Simulation summary

Compound, Method, Remark, Result
CoB(001) grown on rhombohedral Al2O3(01-12), r2SCAN+rVV10, this method failed a lab check: work of separation, work of separation 1.58 J/m²
Cu(100) grown on CaTe(100), r2SCAN+rVV10, this method failed a lab check: work of separation, work of separation 1.12 J/m²
FeNi3(111) grown on BaAgSb(0001), r2SCAN+rVV10, this method failed a lab check: work of separation, work of separation 0.89 J/m²
Pmn21 Cu2ZnSiS4(010) on F-43m ZnTe(110), r2SCAN+rVV10, -, work of separation 0.51 J/m²; shortest distance across 2.52 Å; interface dipole -0.02 eV
Pca21 ZrO2(110) on Pna21 BeSiN2(010), r2SCAN+rVV10, -, work of separation 2.28 J/m²; shortest distance across 1.63 Å; interface dipole -2.18 eV
P4/nmm WO3(001) on P4/nmm SnO(001), r2SCAN+rVV10, -, work of separation 0.55 J/m²; shortest distance across 2.98 Å; interface dipole 2.24 eV
AgAlSe2(101) grown on CdSnP2(101), r2SCAN+rVV10, -, work of separation 0.88 J/m²; shortest distance across 2.39 Å; interface dipole 0.70 eV
stack of two Bi2Te2Se monolayers, r2SCAN+rVV10, this method failed a lab check: work of separation, work of separation 0.292 J/m²